{"formula": "Au4AgIn", "sg": "C2/m, #12", "xc": "r²SCAN", "incompressibility [GPa]": 127}
{"formula": "La2ZnIn", "sg": "Pmm2", "xc": "optB88-vdW", "remark": "doubtful: it includes the strain energy of another functional's geometry", "formation energy per atom [eV/atom]": -0.40}
{"formula": "CsLiCu2Br4", "sg": "I222, #23", "case": "ε_[100] = +1%, uniaxial", "xc": "r²SCAN+D3(BJ)", "computed energy band gap [eV]": 2.61}
{"formula": "InAlB2SbP3", "sg": "Pmm2, #25", "xc": "PET-MAD-S 1.6 (machine-learned potential)", "volume [Å^3/atom]": 18.4}
{"formula": "TaNb2Mn", "sg": "Immm, #71", "xc": "r²SCAN", "remark": "without LO-TO splitting", "maximum zone-center phonon frequency (no LO-TO splitting) [cm^-1]": 276}
{"formula": "TaVGe2Si2", "sg": "Amm2, #38", "xc": "GGA-PBEsol", "lowest optical-branch frequency at the BZ center (negative for an imaginary mode) [cm^-1]": 121.7, "total EPC strength λ": 0.253, "mean free path le of conduction electrons at 300 K [nm]": 11.48}
{"formula": "MgHg3Te4", "sg": "P-43m", "xc": "revTPSS", "volume [Å^3/atom]": 35.2}
{"formula": "Y2PbSnO6", "sg": "R-3, #148", "xc": "PET-MAD-S 1.6 (machine-learned potential)", "C44 [GPa]": 40.90, "polycrystalline Poisson's ratio ν (Hill average)": 0.307, "longitudinal wave velocity of the polycrystalline aggregate [km/s]": 5.333, "transverse acoustic velocity vT in polycrystalline form [km/s]": 2.813, "Debye temperature derived from elastic moduli [K]": 376.2}
{"formula": "La2Pd2O3N", "sg": "Fmmm, #69", "xc": "r²SCAN+rVV10", "density of electronic states g(E) within roughly 0.2 eV on either side of the Fermi level [states/eV per atom]": 0.203}
{"formula": "K3RbBeSb2", "sg": "R3m, #160", "xc": "SevenNet-l3i5+D3(BJ) (machine-learned potential)", "formation energy per atom [eV/atom]": -0.28}
{"formula": "CrB-type CaSi", "sg": "Cmcm, #63", "xc": "HSE", "lowest optical-branch frequency at the BZ center (negative for an imaginary mode) [cm^-1]": 140.7}
{"formula": "RbKMg2Sb2", "sg": "P4mm", "xc": "LDA", "remark": "doubtful: it includes the strain energy of another functional's geometry", "formation energy per atom [eV/atom]": -0.62}
{"formula": "NaCaLaBr6", "sg": "P3, #143", "case": "biaxial ε∥ = -2.25%, (11-20) plane", "xc": "HSE", "computed energy band gap [eV]": 4.90}
{"formula": "Si7C", "sg": "I-42m, #121", "case": "at 7.5 GPa", "xc": "sX-LDA", "computed energy band gap [eV]": 0.56}
{"formula": "Cs2SN2", "sg": "R-3m, #166", "xc": "AM05", "remark": "without LO-TO splitting", "maximum zone-center phonon frequency (no LO-TO splitting) [cm^-1]": 2086}
{"formula": "Au2CdSiSeS2Te", "sg": "Cm, #8", "xc": "HSE", "volume [Å^3/atom]": 25.5}
{"formula": "NaLaHf2O6", "sg": "R3, #146", "xc": "HSE12s", "incompressibility [GPa]": 155}
{"formula": "NbVCu8", "sg": "Cmmm, #65", "xc": "PET-OMat-S (machine-learned potential)", "lowest optical-branch frequency at the BZ center (negative for an imaginary mode) [cm^-1]": 103.5}
{"formula": "Y3CuZn2Al3", "sg": "P-62m", "xc": "r²SCAN", "formation energy per atom [eV/atom]": -0.54}
{"formula": "zinc-blende InSb", "sg": "F-43m", "case": "-1% uniaxial strain along [110]", "xc": "HSE", "E_strain [meV per atom]": 0.839}
{"formula": "LiHg2AlSe4", "sg": "I-4", "case": "+1% biaxial strain in the (110) plane", "xc": "GGA-PBEsol", "remark": "without LO-TO splitting", "maximum zone-center phonon frequency (no LO-TO splitting) [cm^-1]": 357}
{"formula": "K2SnH6", "sg": "P-3m1, #164", "xc": "OFR2", "formation energy per atom [eV/atom]": -0.05}
{"formula": "Li2Zn2AsP", "sg": "Cm, #8", "case": "ε_[100] = -1.2%, uniaxial", "xc": "r²SCANh", "computed energy band gap [eV]": 1.79}
{"formula": "BaTeSe2", "sg": "P4mm", "xc": "HSE12s", "computed energy band gap [eV]": 0.00}